First-principles data

We ran rev-vdW-DF2 on the band of the bend of SiH bonded to three Si (2 modes per cell) at the reacting site before the step SiH2Cl* → SiH* + HCl(g) (at two bonded surface atoms (Ge-SiH2Cl and Ge-H)) on otherwise hydrogen-covered silicon (110) face (1.3 nm² cell) and found that its intensity-weighted harmonic frequency ΣI_iω_i/ΣI_i is 607 cm^-1.